We ran PBEsol on r²SCAN geometries on Ca migration by the vacancy mechanism in Al (space group Fm-3m) (on Al's site, paired with a vacancy of Al) (remark: the same calculation in r2SCAN missed its lab check on differences between solutes) and found that its activation energy of diffusion with equilibrium vacancies is 1.08 eV and its Ea for diffusion at constant cv is 0.38 eV.
We ran RPBE on r²SCAN geometries on vacancy-mediated niobium diffusion in Ni3Si (space group Pm-3m) (at a Ni lattice site with a paired Ni vacancy, rich limits bounded by the pure elements or by spontaneously forming vacancies, no competing compounds included) (remark: the same calculation in r2SCAN missed its lab check; an upper bound; diffusion in real samples may be far faster) and found that its Ni-rich activation energy for diffusion via equilibrium vacancies is 1.97 eV and its Si-rich activation energy for diffusion via equilibrium vacancies is 1.40 eV.
We ran PBEsol on r²SCAN geometries on Sc migration by the vacancy mechanism in Ni2Al3 (space group P-3m1) (starting from Sc on Ni's site and a vacancy of Ni, whose lowest pair has Sc moved to Al's site, rich limits set by the pure elements or spontaneous vacancies, ignoring other compounds) (remark: the same calculation in r2SCAN missed its lab check; may not be converged with the cell's size; an upper bound; diffusion in real samples may be far faster) and found that its Ni-rich activation energy for diffusion via equilibrium vacancies is 2.92 eV and its Al-rich activation energy for diffusion via equilibrium vacancies is 1.36 eV.
When Al migration by the vacancy mechanism in VN (space group P-6m2) (starting from Al on N's site and a vacancy of N, whose lowest pair has Al moved to V's site, rich limits set by the pure elements or spontaneous vacancies, ignoring other compounds) is calculated with RPBE on r²SCAN geometries (remark: the same calculation in r2SCAN missed its lab check; a structure wasn't relaxed in its final electronic state; an upper bound; diffusion in real samples may be far faster), the V-rich activation energy for diffusion via equilibrium vacancies is 3.16 eV and the N-rich activation energy for diffusion via equilibrium vacancies is 5.10 eV.
When vacancy-mediated iridium diffusion in NiSi2 (space group Fm-3m) (at a Ni lattice site with a paired Ni vacancy, rich limits bounded by the pure elements or by spontaneously forming vacancies, no competing compounds included) is calculated with RPBE on r²SCAN geometries (remark: the same calculation in r2SCAN missed its lab check; an upper bound; diffusion in real samples may be far faster), the Ni-rich activation energy for diffusion via equilibrium vacancies is 6.20 eV and the Si-rich activation energy for diffusion via equilibrium vacancies is 5.26 eV.
When vacancy-mediated sodium diffusion in AlV2C (space group P63/mmc) (substitutional on the Al site, paired with V_Al) is calculated with RPBE on r²SCAN geometries (remark: the same calculation in r2SCAN missed its lab check; diffusion in real samples may be far faster), the activation energy of diffusion with equilibrium vacancies, referenced to bulk Al is 3.46 eV.
When Ta migration by the vacancy mechanism in Mo2C (space group Pbcn) (on Mo's site, paired with a vacancy of Mo, axes a < c < b, rich limits set by the pure elements or spontaneous vacancies, ignoring other compounds) is calculated with PBEsol on r²SCAN geometries (remark: the same calculation in r2SCAN missed its lab check; diffusion in real samples may be far faster), the Mo-rich activation energy for diffusion via equilibrium vacancies is 5.67 eV and the C-rich activation energy for diffusion via equilibrium vacancies is 5.36 eV.
When vacancy-mediated rhenium diffusion in TiSi (space group Pnma) (Ti-site substitution plus Ti vacancy, b < c < a cell convention, element-rich limits at the elemental phases or spontaneous vacancy onset, ignoring other compounds) is calculated with RPBE on r²SCAN geometries (remark: the same calculation in r2SCAN missed its lab check; diffusion in real samples may be far faster), the Ti-rich activation energy for diffusion via equilibrium vacancies is 5.94 eV and the Si-rich activation energy for diffusion via equilibrium vacancies is 4.46 eV.
When vacancy-mediated iron diffusion in Pd2Si (space group P-62m) (at a Pd lattice site with a paired Pd vacancy, rich limits bounded by the pure elements or by spontaneously forming vacancies, no competing compounds included) is calculated with r2SCAN meta-GGA (remark: this method missed its lab check; a lower path may be missing; diffusion in real samples may be far faster), the Pd-rich activation energy for diffusion via equilibrium vacancies is 2.48 eV and the Si-rich activation energy for diffusion via equilibrium vacancies is 1.44 eV.
When vacancy-mediated yttrium diffusion in AlTi2N (space group P63/mmc) (substitutional on the Al site, paired with V_Al) is calculated with optB86b-vdW on r²SCAN geometries (remark: the same calculation in r2SCAN missed its lab check; an upper bound; diffusion in real samples may be far faster), the activation energy of diffusion with equilibrium vacancies, referenced to bulk Al is 3.51 eV.
We ran r2SCAN meta-GGA on Cd migration by the vacancy mechanism in RhSi (space group Pnma) (on Si's site, paired with a vacancy of Si, axes b < a < c, rich limits set by the pure elements or spontaneous vacancies, ignoring other compounds) (remark: this method missed its lab check; diffusion in real samples may be far faster) and found that its Rh-rich activation energy for diffusion via equilibrium vacancies is 2.04 eV and its Si-rich activation energy for diffusion via equilibrium vacancies is 3.73 eV.
When vacancy-mediated molybdenum diffusion in Nb4N3 (space group I4/mmm) (at a Nb lattice site with a paired Nb vacancy, rich limits bounded by the pure elements or by spontaneously forming vacancies, no competing compounds included) is calculated with r2SCAN meta-GGA (remark: this method missed its lab check; diffusion in real samples may be far faster), the Nb-rich activation energy for diffusion via equilibrium vacancies is 5.16 eV and the N-rich activation energy for diffusion via equilibrium vacancies is 3.53 eV.